First-principles data

* rock-salt hafnium carbide: r2SCAN-L density of states N(E) averaged over approximately EF ± 0.4 eV 0.129 states/eV per atom
* AcMoGeO6 [P312], neutral Ge interstitial, 27-atom cell: TM (remark: doubtful) density of states N(E) averaged over approximately EF ± 0.4 eV 0.170 states/eV per atom, spin polarisation near the Fermi level 37.91 %, total spin moment per cell 2.889 μB, largest atomic spin magnetic moment 1.481 μB
* HfZr2Ti3N6 [P2/m]: r2SCAN+SOC density of states N(E) averaged over approximately EF ± 0.4 eV 0.423 states/eV per atom
* Sc4GaN3 [P63/mmc]: GGA-PBEsol density of states N(E) averaged over approximately EF ± 0.4 eV 0.250 states/eV per atom
* TaW2Mo [#99], Mo_W (q = 0) (14-fold site), cell size N_atoms = 32: r²SCAN density of states N(E) averaged over approximately EF ± 0.4 eV 0.419 states/eV per atom
* Bi3Te4, I_Te (6-fold site) in a sheet, 25% I-doped: optB88-vdW (remark: doubtful) density of states N(E) averaged over approximately EF ± 0.4 eV 0.575 states/eV per atom
* TaReS4 [P-1], Cl substituting for S (site 3 of 4), 1 in 24: HSE06+D3(BJ) density of states N(E) averaged over approximately EF ± 0.4 eV 0.119 states/eV per atom
* Y2HfP3 [#164], He_i (q = 0), cell size N_atoms = 24: HSE density of states N(E) averaged over approximately EF ± 0.4 eV 0.196 states/eV per atom
* Y3Zr3TaN8 [#166], Nb_Zr, site fraction 1/12: r²SCAN density of states N(E) averaged over approximately EF ± 0.4 eV 0.166 states/eV per atom
* Zr2V3Ir [#166], Mn_V, site fraction 1/12: HSE (remark: doubtful: the average over energy may be far from the value at the Fermi level itself, and can even change the other way) density of states N(E) averaged over approximately EF ± 0.4 eV 0.490 states/eV per atom
* ThSi2-type YSi2 [I41/amd], Al substituting for Si, 1 in 20: LDA density of states N(E) averaged over approximately EF ± 0.4 eV 0.439 states/eV per atom
* HfZr12Al3 [#123], V_Zr (q = 0) (site 2 of 5), cell size N_atoms = 32: r2SCAN+SOC density of states N(E) averaged over approximately EF ± 0.4 eV 1.003 states/eV per atom
* Fe2Pt3Ni3 [#47], B_i (q = 0), cell size N_atoms = 32: r²SCAN density of states N(E) averaged over approximately EF ± 0.4 eV 0.627 states/eV per atom, spin polarisation near the Fermi level -58.59 %, total spin moment per cell 39.53 μB, largest atomic spin magnetic moment 3.430 μB
* Ta2Nb2Mn [#139], Ti_Ta, site fraction 1/10: r2SCAN+SOC density of states N(E) averaged over approximately EF ± 0.4 eV 0.889 states/eV per atom
* Cu3Sn [#194], Pd_Sn, site fraction 1/6: LDA density of states N(E) averaged over approximately EF ± 0.4 eV 0.301 states/eV per atom
* molybdenum mononitride [#194], As_Mo (site 1 of 2), site fraction 1/16: GGA-PBEsol density of states N(E) averaged over approximately EF ± 0.4 eV 0.392 states/eV per atom